rev-vdW-DF2 gives the reaction Ir(EtCp)(cod)(g) + AlH3(N(CH3)3)(g) → IrAl(s) + cyclo[C(CHCH3)CHCHCHCH](g) + 5 C2H4(g) + HCN(g) + 2 H2(g) (cod: 1,5-cyclooctadiene) (remark: this method missed its lab check, putting depositions too far uphill) an electronic reaction energy of 3.41 eV, a reaction free energy with each gas at 1 bar (200 °C) of -2.71 eV, a reaction free energy with each gas at 1 bar (300 °C) of -3.85 eV and a reaction free energy with each gas at 1 bar (400 °C) of -4.98 eV. RPBE + transition-state theory with r2SCAN vibrations predicts that AlCu (C2/m) (0.2 at.% excess Cu, cell with β = 125°) (remark: the same calculation in r2SCAN missed its lab check on diffusion in compounds; leaves out a mechanism that could be faster; a lower path may exist) has a Arrhenius activation energy at 300 °C of the net-transport (not tracer) diffusivity of Al (along c) of 1.49 eV, a log10 of the net-transport (not tracer) diffusivity of Al in cm²/s at 100 °C (along c) of -21.9, a log10 of the net-transport (not tracer) diffusivity of Al in cm²/s at 300 °C (along c) of -15.0 and a log10 of the net-transport (not tracer) diffusivity of Al in cm²/s at 400 °C (along c) of -13.0. r2SCAN + one-dimensional multiphonon theory with HSE06 coupling gives Ag on Ga's site in β-Ga2O3 (C2/m) (on the Ga site with 6 O neighbours at a mean 2.00 Å, net spin 1 μB at charge +1 and 2 μB at charge 0) (remark: the host also self-traps holes; such values missed their lab check badly, and real capture can be far faster) a direct multiphonon capture cross-section at 300 K (hole capture at charge 0) of 3.3e-15 cm². harmonic transition-state theory on RPBE//rev-vdW-DF2 gives the elementary step cyclo[C(C(CH2)2)CH(O)CHC(CH)CHCH]* + O* -> cyclo[C(C(CH2)2)CH(O)CHC(C)CHCH]* + OH* on the Ru(0001) surface a log10 of the forward rate constant in s⁻¹ (200 °C, per site at unit coverages) of -0.8, a log10 of the forward rate constant in s⁻¹ (300 °C, per site at unit coverages) of 1.7, a log10 of the forward rate constant in s⁻¹ (400 °C, per site at unit coverages) of 3.4 and a log10 of the backward rate constant in s⁻¹ (300 °C, per site at unit coverages) of 5.1. transition-state theory with Eckart tunneling on PW6B95-D3(BJ)//ωB97X-D3(BJ) predicts that the gas-phase reaction SiCl(CH3)3 + SiH(NH2)3 → SiH(CH3)3 + SiCl(NH2)3 (second reactant: a molecular model of a hydride on nitride; surface modeled: silicon nitride) (remark: not checked against measurements) has a log10 of the rate constant in cm³ molecule⁻¹ s⁻¹ (100 °C, high-pressure limit) of -34.5, a log10 of the rate constant in cm³ molecule⁻¹ s⁻¹ (200 °C, high-pressure limit) of -30.4, a log10 of the rate constant in cm³ molecule⁻¹ s⁻¹ (300 °C, high-pressure limit) of -27.8 and a log10 of the rate constant in cm³ molecule⁻¹ s⁻¹ (400 °C, high-pressure limit) of -25.9. HSE06 predicts that the As(Si)-F(i) complex in Si (in its lowest form at each charge) has a lowest principal value of the elastic dipole (positive if it expands the crystal) (charge 0) of 5.7 eV, a middle principal value of the elastic dipole (positive if it expands the crystal) (charge 0) of 6.0 eV and a highest principal value of the elastic dipole (positive if it expands the crystal) (charge 0) of 6.0 eV. LAK on r2SCAN geometries gives an O atom (bonded to 2 Ga and 1 Zn at 1.82 to 1.99 Å) in a-InGaZnO4 obtained at a quenching rate of 270 K ps⁻¹ (defect-free, quenched sample 8) (remark: such values missed their lab check; a learned potential made the glass) a quadrupole coupling C_Q of ¹⁷O of 4.35 MHz. r2SCAN+rVV10 predicts that Pca2_1 HfO2:V with 12.5% V and 3.12% charge-compensating vacancies, both on the cation sublattice (stress-free, one quasi-random Hf27V4O64 cell, uniform polarization reversal through the tetragonal structure) (remark: the tetragonal structure is distorted) has a mean travel of the anions relative to the cations of 0.441 Å and an effective charge of an anion over its travel of -1.87 e. r2SCAN+rVV10 gives Si DB with Si_2O backbonding near the SiO2/Si(001) interface (1.2 Å into the Si from interface 1, total charge 0, reaction: Si• + HF → Si-F + H) (remark: one path at one site in one model; the released atom ends up bonded, not free; not checked against measurements) a reaction energy (final less initial state) of -1.04 eV. r2SCAN+SOC + Boltzmann transport with a constant mean free path predicts that GeTeZr (P4/nmm) (r2SCAN structure) (remark: not checked against measurements) has a transverse orbital magnetoresistance Δρ/ρ (averaged over three axes, with field times mean free path at 100 T nm) of 3.7 %, a transverse orbital magnetoresistance Δρ/ρ (averaged over three axes, with field times mean free path at 1000 T nm) of 120 %, a longitudinal orbital magnetoresistance Δρ/ρ (averaged over three axes, with field times mean free path at 100 T nm) of 2.7 % and a longitudinal orbital magnetoresistance Δρ/ρ (averaged over three axes, with field times mean free path at 1000 T nm) of 54 %. r2SCAN on r2SCAN+rVV10 geometries predicts that a surface Si atom (bonded to Si and Ti, and to 2 O of the adsorbate; 0.4 Å above the adsorbate-free surface's top heavy atom) beside reacted O2 (split into 2 × O (on Si and Ti)) on clean C54 TiSi2(001) surface (coverage 0.64 per nm²) (remark: the thin slab distorts; the surface is metastable, as it has a lower form; other products may be lower) has a Bader charge of Si (ground state) of 1.28 e and a Bader charge of Si (with the core hole, counting its charge) of 0.96 e. r2SCAN+rVV10 predicts that the B20 CoSi(001) / one sheet of graphene / B20 CoSi(001) junction (listed from the bottom up, matched at 4:15:4 surface cells, strained by up to 1.5%, each crystal's close-packed rows turned from the last one's by 7° then 7°, taking the sheet's zigzag rows) (remark: an idealized interface; a lower structure may exist) has an interlayer spacing (between the lower CoSi and the graphene) of 3.61 Å, a shortest Si-C distance (between the lower CoSi and the graphene) of 3.26 Å and a shortest Co-C distance (between the lower CoSi and the graphene) of 3.23 Å. scalar-relativistic CCSD(T) predicts that the isolated neutral Fe–Hf diatomic system (lowest electronic state found, spin-unrestricted) (remark: unlike r2SCAN's) has a net number of unpaired spins (0.3 Å apart) of 2. optB88-vdW//rev-vdW-DF2 predicts that the reaction MoO(Cp)* → Mo(Cp)* + O* on Mo(110) (remark: the same calculation in rev-vdW-DF2 missed its lab check; the barrier may be too low, as DFT didn't follow the whole path) has an activation barrier from the adsorbed reactant of 0.60 eV. r2SCAN+rVV10 gives polar orthorhombic (Pca21) HfO2 with Sn on 6.25% of the cation sites ((111) film at +2% biaxial strain, one quasi-random Hf30Sn2O64 cell, single domain, axis 1 the long one and 3 along the polarization as counted from fluorite) (remark: not checked against measurements) an elastic constant C11 of 256 GPa, an elastic constant C22 of 383 GPa, an elastic constant C33 of 377 GPa, an elastic constant C23 of 108 GPa, an elastic constant C13 of 51 GPa and an elastic constant C12 of 87 GPa. HSE06 predicts that Li3Tl (Fm-3m) (r2SCAN structure) has a ballistic conductance per area (across the (001) plane) of 0.726 ×10¹⁵ S/m², a ballistic conductance per area (across the (110) plane) of 0.720 ×10¹⁵ S/m² and a ballistic conductance per area (across the (111) plane) of 0.737 ×10¹⁵ S/m². ωB97X-D3(BJ) predicts that gaseous GeMe3F⁺ (doublet, cation of: fluorotrimethylgermane) has a Hirshfeld charge on the Ge atom of 0.64 e, a least positive Hirshfeld charge on one methyl ligand of 0.11 e, a most positive Hirshfeld charge on one methyl ligand of 0.33 e, a Hirshfeld charge on the F atom of -0.19 e, a Hirshfeld spin population on the Ge atom of 0.17 and a lowest Hirshfeld spin population on one methyl ligand of 0.06. PBE0-D3(BJ)//ωB97X-D3(BJ) predicts that gaseous TaCl3(OMe) (name: trichloro(methoxo)tantalum) (remark: not checked against measurements) has a vertical ionization energy of 7.24 eV, an adiabatic ionization energy of 6.40 eV, a vertical electron affinity of 0.81 eV, an adiabatic electron affinity of 1.41 eV and an anion vertical detachment energy of 2.23 eV. RPBE at r2SCAN's lattice predicts that the point defect N(Al) in AlN (charge +2, C3v symmetry) has a mean distance from N to 4 N neighbours (for the defect's N) of 1.567 Å. r2SCAN+rVV10 gives the reaction O-H* + SiH3(NiPr2) → O-SiH3* + HNiPr2 (first ligand exchange) on mixed OH- and H-terminated Ge(100)-(2×1), one of each on every dimer, OH all on one side of the dimer row (1.28 nm² cell) (remark: not checked against measurements; the by-product is still bonded) a reaction energy (from the separated reactants to the adsorbed products, before desorption) of -0.61 eV. r²SCAN gives an O atom (bonded to 2 In and 2 Ga; 3.59 Å from the defect) at interstitial H (charge -1; as a hydroxyl; nearest metals Zn at 2.5 Å, Ga at 2.6 Å, In at 2.8 Å, In at 2.9 Å and In at 3.0 Å) in amorphous mixed oxide of indium, gallium and zinc in the atomic proportions 2:3:1 (remark: not checked against measurements; a learned potential made the glass; metals trap two of the electrons, and in HSE06 such forms are almost never as stable as charge +1; includes a lasting rearrangement of the glass; without the cell's charged background, about 0.2 eV higher per unit of positive charge; with the core hole its sign may differ) an initial-state O 1s binding-energy shift (relative to its element's mean in the defect-free film) of -0.08 eV and an initial-state O 1s binding-energy shift (relative to the same atom without the defect) of 0.16 eV. HSE06 on r2SCAN geometries predicts that an O atom (bonded to 3 In at 2.09 to 2.13 Å) in amorphous In-Ga-O with In:Ga = 1:1 (defect-free, quenched sample 3) (remark: such values missed their lab check; a learned potential made the glass) has a quadrupole coupling C_Q of ¹⁷O of 4.48 MHz. PBEsol predicts that an anatase TiO2 supercell of 8 formula units with 1 Al and 1 Sb substituting for Ti (lowest arrangement found, stress-free, space group P-42m, the ideal anatase cell's axes a ≤ b) (remark: the same calculation in PBEsol on the r2SCAN+rVV10 structure missed its lab check) has an optical permittivity along a of 5.98, an optical permittivity along b of 5.98 and an optical permittivity along c of 5.59. PBEsol on rescaled r2SCAN geometries predicts that RuSi (Pm-3m) has a bulk density of states at the Fermi level of 0.129 states/(eV atom). PBEsol with a finer k-mesh on r2SCAN+rVV10 geometries predicts that a shorted HfO2-based FeCAP (Pca21 phase, (111) orientation) with VN(111) electrodes terminated by vanadium (6 cation planes thick, rock-salt VN strained to fit the film, abrupt single-domain model, polarization counted from cubic fluorite) (remark: the same calculation in r2SCAN+rVV10 missed its lab check; the electrode is strained by up to 7.3%; an electrode reconstructed; includes any change in the interface's bonding) has a change in the electron barrier on polarization switching (pointing away from the electrode minus toward it) of -0.15 eV. RPBE//rev-vdW-DF2 gives CHCHC* → CCHC* + H* on Rh(111) (remark: not checked against measurements) a reaction energy (each species adsorbed separately) of 0.29 eV. PBEsol on r2SCAN+rVV10 geometries predicts that a rutile cell of 16 TiO2 formula units with 1 Ti replaced with Be and 2 H inserted interstitially (lowest arrangement found, stress-free, space group P1, the ideal rutile cell's axes a ≤ b) (remark: not checked against measurements; the rutile cell is partly reconstructed; the rutile cell can't hold a distortion that may lower it) has a mean Born effective charge of Ti along a of 5.82 e, a mean Born effective charge of Ti along b of 5.98 e, a mean Born effective charge of Ti along c of 7.11 e, a mean Born effective charge of Be along a of 2.44 e, a mean Born effective charge of Be along b of 1.82 e and a mean Born effective charge of Be along c of 2.21 e. rev-vdW-DF2//r2SCAN+rVV10 gives the reaction O-H* + SiMe2(nOct)(NMe2) → O-SiMe2(nOct)* + HNMe2 (SiMe2(nOct)(NMe2) = (dimethylamino)dimethyl(octyl)silane) on methylated amorphous SiO2 with 2.8 Si-CH3/nm² and 1.4 OH/nm² (model of SiOCH) (2.90 nm² cell) (remark: not checked against measurements; one patch of a glass that a learned potential made; the slab may have a lower form) a reaction energy (from the separated reactants to the adsorbed products) of -1.45 eV, a reaction energy (from the separated reactants to the separated products) of -1.10 eV and a desorption energy of the gaseous product of 0.35 eV. HSE06-D3(BJ)//r2SCAN+rVV10 predicts that the reaction MoOCl4 → MoOCl3* + Cl* on a-Al2O3 (7.2 OH/nm²) (1.11 nm² cell) (remark: not checked against measurements; one patch of a glass that a learned potential made; the slab has a lower form) has a reaction energy (from the separated reactants to the adsorbed products) of -1.43 eV. LAK on r2SCAN geometries gives an O atom (neighbours Ga at 1.87 Å (which has 4 O), Zn at 2.00 Å (4 O), Ga at 2.03 Å (5 O), Zn at 2.04 Å (6 O); 2.36 Å from the defect) at interstitial H (charge 0; as H on metal; nearest metals Zn at 1.7 Å, Ga at 1.9 Å, Ga at 2.6 Å, Zn at 2.8 Å and Ga at 3.4 Å) in amorphous Ga-Zn-O with Ga:Zn = 2:1 (remark: a learned potential made the glass; the structure isn't a minimum in HSE06; this form is never the stable one in HSE06) a net s spin on the atom (in its PAW sphere) of 0.005 electrons and a net p spin on the atom (in its PAW sphere) of 0.101 electrons. r²SCAN gives wurtzite ZnO with uncompensated vacancies on 2.08% of the O sites (stress-free, Zn48O47 cell, uniform polarization reversal through the layered hexagonal structure) (remark: not checked against measurements) a switching barrier of 121.1 meV per formula unit, an energy of the reversed state relative to the start, with the dopants left in place of 0.0 meV per formula unit and a spontaneous polarization (half the charge switched along c) of 85.5 μC/cm². RPBE on r2SCAN geometries gives Ti on Ru's site in RuAl (Pm-3m) (remark: not checked against measurements) a solution energy (against bulk Ti and bulk Ru) of 0.07 eV.